Simulation summary

Compound	Case	Method	Remark	Result
rearranged form of amorphous HfO2 with F, then modified (added HF: 3.3 per nm²)	recoil ejection of OH from the surface, kick along the outward normal to the group OH as a whole, which has 3 O-Hf bonds to the surface and whose O lies 3.07 Å below the highest atom, 1.19 nm² cell at 0 K	r2SCAN	not checked against measurements; a learned potential made the glass	frozen-fragment dissociation energy for loss of neutral OH 6.71 eV
initially bare Al(111), then modified (added F: 4.8 per nm²)	recoil ejection of AlF from the surface, kick along the outward normal to the group AlF as a whole with ligands that it shared with its neighbours, which has 8 Al-Al and 1 F-Al bonds to the surface and whose Al lies 4.36 Å below the highest atom, 0.83 nm² cell at 0 K	RPBE on r2SCAN geometries	the same calculation in r2SCAN missed its lab check on differences between elements' cohesive energies	frozen-fragment dissociation energy for loss of neutral AlF 4.03 eV
initially adsorbate-free Mo(100) slab with Cl added at an areal density of 7.6 nm⁻²	recoil ejection of Cl from the surface, 0.79 nm² slab at 0 K, outermost Cl launched along the outward normal, 2 bonds to substrate Mo	r2SCAN+rVV10 on r2SCAN geometries	the same calculation in r2SCAN missed its lab check on differences between elements' cohesive energies	single-point removal energy of neutral Cl with no geometry optimization 4.61 eV
initially bare Ge(100), with buckled dimers (p(2×2)), then modified (added HCl: 3.1 per nm²)	recoil ejection of Cl from the surface, kick along the outward normal to the Cl atom, which has 1 Cl-Ge bond to the surface and is outermost, 1.28 nm² cell at 0 K	RPBE on r2SCAN geometries	the same calculation in r2SCAN missed its lab check on differences between elements' cohesive energies	single-point removal energy of neutral Cl with no geometry optimization 3.40 eV
Si0.5Ge0.5(100):OH,H with OH at the Si and H at the Ge of each dimer, alternating sides of the row	recoil ejection of Si(OH) from the surface, Si(OH) with 3 Si-Ge bonds to the surface given a translational kick straight out along the normal, its Si starting 2.10 Å under the highest atom, in a 1.22 nm² cell at 0 K	RPBE on r2SCAN geometries	not checked against measurements	frozen-fragment dissociation energy for loss of neutral Si(OH) 4.79 eV
p(2×2)-reconstructed Si(100) slab (initially adsorbate-free, tilted dimers) with HCl added at an areal density of 1.7 nm⁻²	recoil ejection of SiCl from the surface, SiCl group with 3 Si–Si bonds to the solid and its Si at 1.94 Å below the outermost atom, launched as a whole along the outward normal, 1.18 nm² surface cell, T = 0 K	HSE06 on r2SCAN geometries	the same calculation in r2SCAN missed its lab check on differences between elements' cohesive energies	frozen-fragment dissociation energy for loss of neutral SiCl 6.30 eV
GaN(0001), with H on three in four of the top Ga atoms	recoil ejection of GaH from the surface, GaH with 3 Ga-N bonds to the surface given a translational kick straight out along the normal, its Ga starting 1.55 Å under the highest atom, in a 1.05 nm² cell at 0 K	RPBE on r2SCAN geometries	not checked against measurements	frozen-fragment dissociation energy for loss of neutral GaH 6.31 eV
initially adsorbate-free Cu(110) slab with Br added at an areal density of 8.4 nm⁻²	recoil ejection of Br from the surface, PKA: Br with 5 Br–Cu bonds to the surface, depth from topmost atom: 0.16 Å, direction: outward normal, cell: 0.72 nm², temperature: 0 K	r2SCAN	this method missed its lab check on differences between elements' cohesive energies	single-point removal energy of neutral Br with no geometry optimization 2.81 eV